When FeNiF<sub>4</sub> (space group Pnc2) is calculated with r2SCAN+U, the field gradient Vzz (Ni) is 0.57 ×10²¹ V/m², the field gradient's asymmetry (Ni) is 0.14, the quadrupole coupling size (Ni) is 2.24 MHz, the highest NQR line (Ni) is 1.12 MHz, the field gradient Vzz (Fe) is 19.8 ×10²¹ V/m² and the field gradient's asymmetry (Fe) is 0.09. When Co<sub>4</sub>Zr<sub>3</sub>Mg (space group R-3m) is calculated with DFT (r2SCAN), the field gradient Vzz (Mg) is 0.27 ×10²¹ V/m², the field gradient's asymmetry (Mg) is 0.00, the quadrupole coupling size (Mg) is 1.29 MHz and the highest NQR line (Mg) is 0.388 MHz. We ran r2SCAN+rVV10 on Ba<sub>3</sub>TeSe<sub>2</sub> (space group P-3m1) and found that its field gradient Vzz (Te) is 3.15 ×10²¹ V/m², its field gradient's asymmetry (Te) is 0.00, its field gradient Vzz (Se) is -0.80 ×10²¹ V/m² and its field gradient's asymmetry (Se) is 0.00. When tantalum(V) oxide (space group C2/m) is calculated with DFT (r2SCAN), the field gradient Vzz (Ta) is -38.3 ×10²¹ V/m², the field gradient's asymmetry (Ta) is 0.11, the quadrupole coupling size (Ta) is 2937 MHz and the highest NQR line (Ta) is 628 MHz. We ran DFT (r2SCAN) on yttrium oxide hydroxide nitrate (space group P2<sub>1</sub>) and found that its field gradient Vzz (N) is -0.34 ×10²¹ V/m², its field gradient's asymmetry (N) is 0.91, its quadrupole coupling size (N) is 0.167 MHz and its highest NQR line (N) is 0.163 MHz. We ran r2SCAN+U on Al<sub>3</sub>FeZn<sub>2</sub>O<sub>8</sub> (space group R-3m) and found that its field gradient Vzz (Al) is 0.72 ×10²¹ V/m², its field gradient's asymmetry (Al) is 0.77, its quadrupole coupling size (Al) is 2.56 MHz and its highest NQR line (Al) is 0.705 MHz. We ran r2SCAN+U on TiMg<sub>14</sub>CaO<sub>16</sub> (space group P4/mmm) and found that its field gradient Vzz (Ca) is -3.79 ×10²¹ V/m², its field gradient's asymmetry (Ca) is 0.01, its quadrupole coupling size (Ca) is 3.74 MHz, its highest NQR line (Ca) is 0.801 MHz, its field gradient Vzz (Ti) is 5.61 ×10²¹ V/m² and its field gradient's asymmetry (Ti) is 0.36. We ran DFT (r2SCAN) on In<sub>3</sub>CoY<sub>3</sub>Ge<sub>2</sub> (space group P-62m) and found that its field gradient Vzz (Y) is 1.29 ×10²¹ V/m², its field gradient's asymmetry (Y) is 0.46, its field gradient Vzz (Co) is 5.42 ×10²¹ V/m², its field gradient's asymmetry (Co) is 0.00, its quadrupole coupling size (Co) is 55.0 MHz and its highest NQR line (Co) is 11.8 MHz. When RuHgTlCl<sub>6</sub> (space group C2) is calculated with r2SCAN+rVV10, the field gradient Vzz (Ru) is 15.1 ×10²¹ V/m², the field gradient's asymmetry (Ru) is 0.55, the quadrupole coupling size (Ru) is 168 MHz and the highest NQR line (Ru) is 47.9 MHz. When tetragonal thallium indium diselenide (space group I4/mcm) is calculated with r2SCAN+rVV10, the field gradient Vzz (Se) is -18.0 ×10²¹ V/m² and the field gradient's asymmetry (Se) is 0.50. When RbCdBr2F (space group P21/m) is calculated with r2SCAN+rVV10, the field gradient Vzz (Rb) is 3.84 ×10²¹ V/m², the field gradient's asymmetry (Rb) is 0.21, the quadrupole coupling size (Rb) is 12.4 MHz, the highest NQR line (Rb) is 6.24 MHz, the field gradient Vzz (Cd) is -6.83 ×10²¹ V/m² and the field gradient's asymmetry (Cd) is 0.71. We ran DFT (r2SCAN) on La4SnGeN (space group Cmcm) and found that its field gradient Vzz (Sn) is -5.49 ×10²¹ V/m², its field gradient's asymmetry (Sn) is 0.54, its field gradient Vzz (Ge) is -5.52 ×10²¹ V/m², its field gradient's asymmetry (Ge) is 0.51, its quadrupole coupling size (Ge) is 26.1 MHz and its highest NQR line (Ge) is 4.26 MHz. When CuSrBaGeSi<sub>2</sub> (space group Fmmm) is calculated with DFT (r2SCAN), the field gradient Vzz (Ge) is 5.97 ×10²¹ V/m², the field gradient's asymmetry (Ge) is 0.39, the quadrupole coupling size (Ge) is 28.3 MHz, the highest NQR line (Ge) is 4.66 MHz, the field gradient Vzz (Si) is 2.52 ×10²¹ V/m² and the field gradient's asymmetry (Si) is 0.29. When Bi<sub>2</sub>Sr<sub>2</sub>Ba (space group P-3m1) is calculated with r2SCAN+rVV10, the field gradient Vzz (Ba) is 1.89 ×10²¹ V/m², the field gradient's asymmetry (Ba) is 0.00, the quadrupole coupling size (Ba) is 10.8 MHz, the highest NQR line (Ba) is 5.40 MHz, the field gradient Vzz (Sr) is 2.00 ×10²¹ V/m² and the field gradient's asymmetry (Sr) is 0.00. When ZnTiN2 (space group P3m1) is calculated with DFT (r2SCAN), the field gradient Vzz (Zn) is -5.52 ×10²¹ V/m², the field gradient's asymmetry (Zn) is 0.00, the quadrupole coupling size (Zn) is 16.3 MHz, the highest NQR line (Zn) is 4.88 MHz, the field gradient Vzz (Ti) is 2.54 ×10²¹ V/m² and the field gradient's asymmetry (Ti) is 0.00. We ran DFT (r2SCAN) on CaAgZn (space group C2/m) and found that its field gradient Vzz (Zn) is 2.70 ×10²¹ V/m², its field gradient's asymmetry (Zn) is 0.18, its quadrupole coupling size (Zn) is 7.97 MHz and its highest NQR line (Zn) is 2.38 MHz. We ran DFT (r2SCAN) on Cu<sub>6</sub>SrGe<sub>2</sub> (space group P4/mmm) and found that its field gradient Vzz (Sr) is -0.17 ×10²¹ V/m², its field gradient's asymmetry (Sr) is 0.00, its quadrupole coupling size (Sr) is 1.23 MHz, its highest NQR line (Sr) is 0.205 MHz, its field gradient Vzz (Ge) is 8.70 ×10²¹ V/m² and its field gradient's asymmetry (Ge) is 0.00. We ran DFT (r2SCAN) on Ga<sub>3</sub>PdCa (space group Cmcm) and found that its field gradient Vzz (Ca) is -1.16 ×10²¹ V/m², its field gradient's asymmetry (Ca) is 0.34, its quadrupole coupling size (Ca) is 1.15 MHz, its highest NQR line (Ca) is 0.243 MHz, its field gradient Vzz (Pd) is 3.07 ×10²¹ V/m² and its field gradient's asymmetry (Pd) is 0.41. When delafossite-type CuNdO<sub>2</sub> is calculated with DFT (r2SCAN), the field gradient Vzz (Cu) is -9.28 ×10²¹ V/m², the field gradient's asymmetry (Cu) is 0.00, the quadrupole coupling size (Cu) is 49.3 MHz, the highest NQR line (Cu) is 24.7 MHz, the field gradient Vzz (O) is 4.88 ×10²¹ V/m² and the field gradient's asymmetry (O) is 0.00. When BiIn<sub>2</sub>Ti<sub>5</sub> (space group I4/mmm) is calculated with DFT (r2SCAN), the field gradient Vzz (In) is -11.7 ×10²¹ V/m², the field gradient's asymmetry (In) is 0.08, the quadrupole coupling size (In) is 218 MHz, the highest NQR line (In) is 36.2 MHz, the field gradient Vzz (Bi) is 1.60 ×10²¹ V/m² and the field gradient's asymmetry (Bi) is 0.30. When GaTaTiC (space group P6<sub>3</sub>mc) is calculated with DFT (r2SCAN), the field gradient Vzz (C) is 0.22 ×10²¹ V/m² and the field gradient's asymmetry (C) is 0.00. When Tl<sub>3</sub>AtCl<sub>2</sub> (space group C2/c) is calculated with r2SCAN+rVV10, the field gradient Vzz (At) is -9.00 ×10²¹ V/m², the field gradient's asymmetry (At) is 0.90, the field gradient Vzz (Cl) is 0.76 ×10²¹ V/m², the field gradient's asymmetry (Cl) is 0.52, the quadrupole coupling size (Cl) is 1.51 MHz and the highest NQR line (Cl) is 0.787 MHz. We ran r2SCAN+rVV10 on SrAg2Br4 (space group C2/m) and found that its field gradient Vzz (Ag) is 8.66 ×10²¹ V/m², its field gradient's asymmetry (Ag) is 0.17, its field gradient Vzz (Sr) is 2.98 ×10²¹ V/m², its field gradient's asymmetry (Sr) is 0.59, its quadrupole coupling size (Sr) is 22.0 MHz and its highest NQR line (Sr) is 3.56 MHz. When PbIn4S7 (space group Pmn21) is calculated with r2SCAN+rVV10, the field gradient Vzz (Pb) is -20.6 ×10²¹ V/m² and the field gradient's asymmetry (Pb) is 0.57. When LaRbSiS<sub>4</sub> (space group Pnma) is calculated with r2SCAN+rVV10, the field gradient Vzz (Rb) is 3.08 ×10²¹ V/m², the field gradient's asymmetry (Rb) is 0.45, the quadrupole coupling size (Rb) is 9.93 MHz, the highest NQR line (Rb) is 5.13 MHz, the field gradient Vzz (La) is 8.73 ×10²¹ V/m² and the field gradient's asymmetry (La) is 0.97. When Ba<sub>4</sub>P<sub>2</sub>O (space group Cmce) is calculated with r2SCAN+rVV10, the field gradient Vzz (P) is -2.40 ×10²¹ V/m², the field gradient's asymmetry (P) is 0.23, the field gradient Vzz (O) is 4.26 ×10²¹ V/m², the field gradient's asymmetry (O) is 0.05, the quadrupole coupling size (O) is 2.64 MHz and the highest NQR line (O) is 0.791 MHz. When Al<sub>2</sub>BaSe<sub>4</sub> (space group I4/m) is calculated with r2SCAN+rVV10, the field gradient Vzz (Ba) is 14.1 ×10²¹ V/m², the field gradient's asymmetry (Ba) is 0.00, the quadrupole coupling size (Ba) is 80.3 MHz, the highest NQR line (Ba) is 40.2 MHz, the field gradient Vzz (Al) is -0.40 ×10²¹ V/m² and the field gradient's asymmetry (Al) is 0.00. We ran DFT (r2SCAN) on Ca3Ag2Ge3 (space group Cmcm) and found that its field gradient Vzz (Ag) is 8.11 ×10²¹ V/m² and its field gradient's asymmetry (Ag) is 0.61. When CrI<sub>2</sub>Br (space group C2/m) is calculated with r2SCAN+U+rVV10, the field gradient Vzz (Cr) is -0.37 ×10²¹ V/m², the field gradient's asymmetry (Cr) is 0.97, the quadrupole coupling size (Cr) is 1.36 MHz, the highest NQR line (Cr) is 0.779 MHz, the field gradient Vzz (I) is -44.2 ×10²¹ V/m² and the field gradient's asymmetry (I) is 0.25. When SrMoB<sub>2</sub>O<sub>6</sub> (space group R-3) is calculated with r2SCAN+U, the field gradient Vzz (Sr) is -5.32 ×10²¹ V/m², the field gradient's asymmetry (Sr) is 0.00, the quadrupole coupling size (Sr) is 39.2 MHz, the highest NQR line (Sr) is 6.54 MHz, the field gradient Vzz (Mo) is 17.2 ×10²¹ V/m² and the field gradient's asymmetry (Mo) is 0.00. We ran DFT (r2SCAN) on NiMgB<sub>4</sub> (space group Cmmm) and found that its field gradient Vzz (Mg) is -0.07 ×10²¹ V/m², its field gradient's asymmetry (Mg) is 0.53, its quadrupole coupling size (Mg) is 0.322 MHz, its highest NQR line (Mg) is 0.092 MHz, its field gradient Vzz (Ni) is 4.80 ×10²¹ V/m² and its field gradient's asymmetry (Ni) is 0.34. We ran DFT (r2SCAN) on AuCd-type PtNb and found that its field gradient Vzz (Nb) is -4.23 ×10²¹ V/m², its field gradient's asymmetry (Nb) is 0.22, its quadrupole coupling size (Nb) is 32.8 MHz and its highest NQR line (Nb) is 5.44 MHz.